Simulation summary

Q: What does r2SCAN+D3(BJ)-ATM+SOC give for BaScAgS2Se in No. 63 (pressure: 1 GPa)?
A: The computed direct band gap is 1.470 eV.